Simulation summary

HfRh2Al5(100) surface in No. 139, 8.1 Å thick layer
functional: r²SCAN
work function: 4.6 eV

PtAl4Ge(101) surface in No. 123, 3.4 Å thick layer
functional: r²SCAN+SOC
work function: 4.1 eV